Calculated properties

Calculations on Ti2WRu3 (P4/mmm) with PBE yield a formation energy per atom of -0.40 eV/atom.
Calculations on ordered Hf0.5Ti0.5H2 (P4/mmm, no. 123) with PBEsol yield a polycrystalline longitudinal elastic wave velocity v_l of 4.922 km s⁻¹, a transverse acoustic velocity v_T in polycrystalline form of 2.075 km s⁻¹ and a Debye characteristic temperature from elastic data of 353.0 K.
With PET-OMAD-S (machine-learned potential), we obtain for YTlS2 (R-3m, no. 166) a lattice thermal conductivity at 300 K, averaged over x, y and z of 1.766 W/m·K, a lattice thermal conductivity perpendicular to the c axis at 300 K of 2.097 W/m·K, a lattice thermal conductivity κ_L along c at 300 K of 1.104 W/m·K and an average lattice thermal conductivity of the isotopically pure crystal at 300 K of 1.772 W/m·K.
With PBEsol, we obtain for InGaBN3 (Imm2) (remark: doubtful) a mean electronic dielectric constant ε_∞ of 7.083 and a n_avg (long-wavelength limit, mean over directions) of 2.661.
Calculations on Cu2Mg (P6/mmm, no. 191) with r2SCAN yield a bulk modulus of 93 GPa. When Cu2Mg (Fd-3m) is measured, the bulk modulus is 89.4 GPa (Voigt average from measured stiffnesses).
With HSE06@PBE, we obtain for CsCl-type cesium iodide a calculated smallest valence-to-conduction band gap at the same k-point of 5.027 eV. In experiments on CsI (Pm-3m), the band gap is 6.2 eV.
Calculations on cadmium selenite (R-3c, no. 167) with MACE-MPA-0 (machine-learned potential) yield a formation energy per atom of -0.71 eV/atom. As measured, CdSeO3 (phase not stated) has a formation enthalpy of -576.8 kJ/mol (powder, 298.15 K, solution calorimetry).
Calculations on cadmium telluride with GW (G0W0 from PBE) yield a calculated E_g of 1.39 eV. Measurements on CdTe (F-43m) find a band gap of 1.45 eV (bulk).